Computed values

| compound | symmetry | case | method | result |
|---|---|---|---|---|
| monoclinic V2SnBr6 | C2/m, No. 12 | - | r²SCAN+rVV10 | density 4.44 g/cm³; cohesive energy 3.52 eV/atom |
| orthorhombic B4O3N2 | Cmcm, No. 63 | - | DFT-HSE06 | theoretical band gap 6.39 eV |
| orthorhombic VTi2O5 | Cmcm, No. 63 | - | DFT-HSE06 | volume 11.4 Å³/atom |
| TaNiPd | P4/nmm | (111) surface, no spin | DFT-r2SCAN | surface energy 2.20 J/m2 |